crystal  symmetry  case  method  remark  result
carbon–tantalum neutral-atom pair in isolation  -  lowest-energy electronic solution found, head-on encounter, energy as ECM  scalar-relativistic PBE0  not checked against measurements; lacks spin-orbit coupling, which matters here  distance of closest approach (at 1 eV) 1.332 Å; distance of closest approach (at 3 eV) 1.292 Å; distance of closest approach (at 10 eV) 1.194 Å; distance of closest approach (at 30 eV) 1.043 Å; distance of closest approach (at 100 eV) 0.834 Å
beta-silicon nitride  P63/m  C_Si-Hf_Si pair, charge 0, C1 but nearly Cs symmetry, local vibrational mode: the highest of 2, mainly a stretch of N-C  DFT (r2SCAN)  -  isotope shift of the harmonic wavenumber (¹³C in place of ¹²C at the defect's C) -30.3 cm-1; isotope shift of the harmonic wavenumber (¹⁵N in place of ¹⁴N at an N 1.35 Å from the defect's C) -13.5 cm-1
Si–Ge bond cleavage in SiH(OH)2-GeH3 (a cluster model of SiGe) by OH⁻ in aqueous solution  -  associative attack at 1 molar etchant, with 3 more water molecules included explicitly  ωB97M-V/SMD//B3LYP-D4  this method missed its lab check; the change with temperature is unreliable; ωB97M-V's barriers for Ge and SiGe are far above those from measured etch rates  Gibbs energy barrier at 80 °C (largest rise from the reactants or any minimum reached first) 46.6 kJ/mol; log10 of the Eyring rate per bond in s⁻¹ (80 °C, 1 mol/L of etchant) 6.0
hydroxylated MgO(111), with 13.1 bridging OH per nm²  -  band of the O-H stretch of OH bonded to three Mg (6 modes per cell) at the reacting site before the step O-H* + MoO2Cl2 → O-MoO2Cl* + HCl, 0.9 nm² per periodic cell  rev-vdW-DF2  such values missed their lab check in r2SCAN+rVV10  harmonic wavenumber (intensity-weighted mean) 3778 cm-1
a-HfO2-coated a-Al2O3  -  O atom (bonded to 4 Al at 1.81 to 2.11 Å; 3.9 Å into the amorphous Al2O3 from the interface) in a stack  PBEsol ΔSCF on HSE06 geometries  atoms' shifts narrowly missed their lab check; one small model of the interface; the band offset between the layers probably has the wrong sign  core-level O 1s binding-energy shift (relative to the mean line inside the amorphous HfO2) 1.36 eV; initial-state part of the O 1s shift (relative to the mean line inside the amorphous HfO2) 0.44 eV; final-state (screening) part of the O 1s shift (relative to the mean line inside the amorphous HfO2) 0.92 eV
gas-phase dissociative ionization e⁻ + SnMe3(CH2tBu) → SnMe2(CH2tBu)⁺ + CH3 + 2 e⁻  -  -  PBE0-D3(BJ)//ωB97X-D3(BJ)  not checked against measurements  thermochemical threshold energy at 0 K 8.88 eV
gaseous AsH2(OSiMe3)  -  -  PBE0-D3(BJ)  -  dipole moment 1.06 D; HOMO energy -7.54 eV; calculated HOMO-LUMO gap 7.00 eV; zero-point energy 343.5 kJ/mol; standard entropy at 298 K 431 J/(mol K); harmonic wavenumber of the strongest infrared band 936 cm-1
HfZrO4  Pc  Sb on Hf's site, polar orthorhombic phase, Hf and Zr in alternate (001) planes, charge -2, spin 1/2, about C1 symmetry, nucleus: Zr with 7 O at 2.13 to 2.35 Å, with the most spin  PBEsol on HSE06 geometries  hardly checked against measurements for such a metal; this charge is never the stable one; a lower, rearranged state exists; much of the isotropic part may be the PAW potential's error; the isotropic part is numerically unsure by about 3 MHz; the orbital term is left out, and may be large; the isotropic part lacks core polarization  isotropic ⁹¹Zr hyperfine coupling a 26.9 MHz
a-InGaZnO (In:Ga:Zn = 1:2:1)  -  O atom (bonded to 1 In and 2 Ga; 2.65 Å from the defect) at an O vacancy (charge +2; the missing O was bonded to 2 In and 1 Ga; nearest metals In at 2.4 Å, Ga at 2.6 Å, Ga at 2.8 Å, In at 3.0 Å and Ga at 3.2 Å)  DFT (r2SCAN)  such values missed their lab check; a learned potential made the glass  quadrupole coupling C_Q of ¹⁷O 4.35 MHz; field-gradient asymmetry η 0.21
monoclinic zirconia  -  4-fold coordinated O  hybrid DFT (HSE06)  -  distance from O to Zr (the nearest Zr) 2.15 Å; stretching force constant between O and Zr (the nearest Zr) 3.5 eV/Å²; distance from O to Zr (the 2nd nearest Zr) 2.18 Å; stretching force constant between O and Zr (the 2nd nearest Zr) 2.9 eV/Å²; distance from O to Zr (the 3rd nearest Zr) 2.24 Å; stretching force constant between O and Zr (the 3rd nearest Zr) 1.4 eV/Å²
a-InGaZnO (In:Ga:Zn = 2:3:1)  -  O atom (bonded to 3 In and 1 Zn; 2.81 Å from the defect) at an O vacancy holding two H (charge 0; as two H on metals; the missing O was bonded to 2 In, 1 Ga and 1 Zn; nearest metals In at 1.8 Å, Ga at 2.1 Å, Zn at 2.4 Å, In at 2.4 Å and In at 3.4 Å)  LAK on r2SCAN geometries  such values missed their lab check; a learned potential made the glass; the sign means little, as η is near 1  quadrupole coupling C_Q of ¹⁷O -2.83 MHz
Ga-doped monoclinic Hf0.5Zr0.5O2 (P21/c) with Ga on 6.25% of cation sites and charge-compensating vacancies on 1.56% of O sites  -  lattice-matched to the polar phase's (001) plane under +3% biaxial strain, own minimum-energy orientation, cation disorder from a single Hf15Zr15Ga2O63 SQS  DFT (LDA)  not checked against measurements  shortest edge of the pseudocubic cell 5.041 Å; middle edge of the pseudocubic cell 5.135 Å; longest edge of the pseudocubic cell 5.341 Å